Calculated properties

LDA on r²SCAN+rVV10 geometries predicts that free-standing TiO2 in the rutile structure (P42/mnm, (110) slab, thickness = 6 cation layers) (p(2×1), clean surfaces, 2 substitutional In at Ti sites with 1 O vacancy per 38 Å² cell, dopants in the surface cation layer) (remark: the same calculation in r2SCAN+rVV10 missed its lab check) has an In segregation energy relative to the film center, negative when favorable of -0.494 eV per In.